Formula	Case	Theory	Remark	E_vac − E_VBM averaged over both surfaces [eV]	Average electron affinity (EA) of the top and bottom surfaces [eV]	Theoretical energy gap (counting any surface states) [eV]
a free-standing (010) film of 6 cation layers cut from polar orthorhombic (Pca21) Hf0.5Zr0.5O2	polar axis c, Hf and Zr in alternate planes, with 2 × (O added as a peroxide) on each face per 27 Å² cell	one-shot HSE06 on r2SCAN+rVV10 orbitals and geometries	not checked against measurements; the k-mesh can miss a band edge	8.77	4.39	4.37
isolated slab with 8 metal-atom layers built from bulk P21/c ZrO2 in the (011) orientation	substitutional NH on O sites, 1 per side per 38 Å² cell	r2SCAN+rVV10	not checked against measurements; sensitive to the arrangement of H; the k-mesh can miss a band edge	6.04	2.12	3.93
a free-standing (111) film of 2 cation layers cut from monoclinic (P21/c) HfO2	with 4 H2O taken up on each face per 49 Å² cell	r2SCAN+rVV10	not checked against measurements; sensitive to the arrangement of H; the k-mesh can miss a band edge	6.49	1.40	5.08
unsupported (0001) slab of corundum-type α-Al2O3 (space group R-3c) containing 8 cation layers	(a, b, c) = (4.8, 4.8, 13.0) Å for indexing, 2:1 Cl-for-O exchange on both faces, 1 O replaced per face per 20 Å² cell	r2SCAN+rVV10	not checked against measurements; the k-mesh can miss a band edge	8.83	2.85	5.98